Simulation summary

[DFT-r2SCAN] LaPtIn2 (Cmcm): average interband ε₂ between 800 and 2500 nm = 29
[DFT-r2SCAN] Sc3CuGe3 (C2/m): average interband ε₂ between 800 and 2500 nm = 32
[DFT-r2SCAN] Ti3BO (Cmcm): average interband ε₂ between 800 and 2500 nm = 31
[DFT-r2SCAN] Ti2MoSi6 (C222): average interband ε₂ between 800 and 2500 nm = 24
[DFT-r2SCAN] Ru2ZrAl (P4/mmm): average interband ε₂ between 800 and 2500 nm = 14
[DFT-r2SCAN] Ba4MnPa3O12 (Im-3m): average interband ε₂ between 800 and 2500 nm = 0.09
[DFT-r2SCAN] Sc2TaIr5B2 (P4/mbm): average interband ε₂ between 800 and 2500 nm = 12
[DFT-r2SCAN] Sc2Ni3CuSi4 (P-4m2): average interband ε₂ between 800 and 2500 nm = 25